Calculated properties

Q: What does r2SCAN+rVV10 give for PtNbTe5 (Cmcm)?
A: The V_zz at the Pt nucleus is -5.00 ×10²¹ V/m² and the Pt-site field-gradient asymmetry parameter is 0.26.